Simulation summary

Within r2SCAN, Ta (Im-3m) (under a constant hydrostatic pressure of 8 GPa, in tension along [100], other stresses relaxed, stress and strain counted from the hydrostatic state) is found to have a spacing of the Ta-Ta neighbours stretched most by the load at 0% strain in tension of 3.262 Å, a spacing of the Ta-Ta neighbours stretched most by the load at 1% strain in tension of 3.295 Å, a spacing of the Ta-Ta neighbours stretched most by the load at 2.5% strain in tension of 3.344 Å, a spacing of the Ta-Ta neighbours stretched most by the load at 5% strain in tension of 3.425 Å, a spacing of the Ta-Ta neighbours stretched most by the load at 7.5% strain in tension of 3.507 Å and a spacing of the Ta-Ta neighbours stretched most by the load at 10% strain in tension of 3.589 Å.